Computed values

Calculations on Sc2AlN3 (P-3m1) (-1% biaxial strain in the (0001) plane) with r2SCAN yield a perpendicular strain ε⊥ along the (0001) normal of 0.371 %.

Calculations on MoS4Te4W3 (P3m1) (-3% biaxial strain in the (0001) plane) with r2SCAN+D3(BJ) yield a perpendicular strain ε⊥ along the (0001) normal of 1.278 %.